DFT results

* ordered Cs0.75Rb0.25I in Im-3m: rev-vdW-DF2 minimum optical phonon frequency ω_min at the Γ point (imaginary modes negative) 26.47 cm⁻¹